* LaIr<sub>2</sub>SnGe (P4/nmm, No. 129), substitutional indium impurity at the germanium site, 1 in 8: GAM substitution energy 0.98 eV
* (010)-oriented Tl<sub>5</sub>Cl<sub>3</sub>Br<sub>2</sub> surface (C2/m, No. 12), 8.8 Å film: HSE06 electron affinity 2.23 eV
* Mg<sub>2</sub>In<sub>3</sub>GaO<sub>8</sub> (R-3m, No. 166), substitutional lead impurity at the indium site, 1 in 12: CAM-B3LYP calculated gap between filled and empty levels 3.451 eV, net spin moment of the cell 1 μB, largest spin moment on one atom 0.223 μB
* Pd<sub>2</sub>AuCuSn<sub>4</sub>, thin (10-10)-oriented layer, about 11 Å thick, with Sb for the outermost Sn: HISS+SOC work function 4.86 eV
* HfZrCN (P4mm, No. 99), neutral nitrogen vacancy (next to 2 Hf and 4 Zr), 48-atom cell: r2SCAN mean outward shift of the defect site's first shell of neighbours 0.072 Å, largest shift of a host atom 0.077 Å
* (110)-oriented NbCo<sub>3</sub>Al<sub>2</sub> surface (P4/mmm, No. 123), 7.8 Å film: HSE06 work function 4.53 eV
* Sr<sub>4</sub>Ir<sub>2</sub>CdIn<sub>3</sub> (Cm, No. 8): HSE12s density of states within about 0.4 eV of the Fermi level 0.539 states/eV per atom, energy of mixing from Sr2IrCd2 and Sr2IrIn2 in the C2/m structure 13.07 meV/atom
* (100)-oriented Na<sub>2</sub>SrCoO<sub>4</sub> surface (I-4, No. 82), 5.7 Å film: r2SCAN largest spin moment on one atom 1.998 μB